DFT results

With PBE+D3(BJ), we obtain for Li₄C₂N₃F₃ [P-62m, hexagonal] a mean atomic volume of 10.0 Å^3/atom.